DFT results

Crystal & Space group & Method & Remark & Im(ñ) at 589 nm \\
\hline
lead sulfide & #63 & r²SCAN+rVV10 & doubtful & 0.665 \\
Pb4SSe2Te & Cmme & HSE & doubtful & 1.344 \\
A15 Mo3Si & Pm-3n & r²SCAN & doubtful: two programs disagree under PBEsol & 3.642 \\
Rb2HgF6 & Fm-3m & r²SCAN & doubtful: two programs disagree under PBEsol & 0.965 \\